With PET-MAD-S 1.6+D3(BJ) (machine-learned potential), we obtain for MgZn4S3Se2 (R3m) a shear modulus (Hill average) of 28.52 GPa, a Young's modulus (Hill average) of 75.07 GPa, an elastic constant C11 of 109.4 GPa, an elastic constant C12 of 51.79 GPa, an elastic constant C13 of 40.81 GPa and an elastic constant C33 of 126.3 GPa. With MACE-MPA-0 (machine-learned potential), we obtain for hafnium tungsten silicide (HfWSi4) (P2/c, No. 13) a shear modulus (Hill average) of 106.8 GPa and a Young's modulus (Hill average) of 271.7 GPa. With EAM (force field), we obtain for intermetallic NiCu7 (Cmmm, No. 65) a shear modulus (Hill average) of 54.30 GPa and a Young's modulus (Hill average) of 143.8 GPa. With PET-MAD-S 1.6 (machine-learned potential), we obtain for intermetallic MoPb2 (P6222, No. 180) a shear modulus (Hill average) of 48.14 GPa, a Young's modulus (Hill average) of 123.6 GPa, an elastic constant C11 of 145.7 GPa, an elastic constant C12 of 51.54 GPa, an elastic constant C13 of 70.96 GPa and an elastic constant C33 of 192.8 GPa. With Stillinger-Weber (force field), we obtain for Cd4SSe2Te (Pm, No. 6) a shear modulus (Hill average) of 29.22 GPa and a Young's modulus (Hill average) of 73.78 GPa. With PET-OMat-S (machine-learned potential), we obtain for AlVN2H (P-6m2) a shear modulus (Hill average) of 76.48 GPa, a Young's modulus (Hill average) of 202.2 GPa, an elastic constant C11 of 288.2 GPa, an elastic constant C12 of 141.1 GPa, an elastic constant C13 of 60.42 GPa and an elastic constant C33 of 656.4 GPa. Calculations on intermetallic Ti2Co3Ag (R-3m, No. 166) with MACE-MPA-0 (machine-learned potential) yield a shear modulus (Hill average) of 51.54 GPa, a Young's modulus (Hill average) of 139.1 GPa, an elastic constant C11 of 277.0 GPa, an elastic constant C12 of 157.4 GPa, an elastic constant C13 of 98.17 GPa and an elastic constant C33 of 180.3 GPa. Calculations on Ga7P4As2Sb (R3m, No. 160) with PET-OMAD-S+D3(BJ) (machine-learned potential) yield a shear modulus (Hill average) of 37.54 GPa, a Young's modulus (Hill average) of 96.41 GPa, an elastic constant C11 of 131.0 GPa, an elastic constant C12 of 50.83 GPa, an elastic constant C13 of 40.07 GPa and an elastic constant C33 of 145.8 GPa.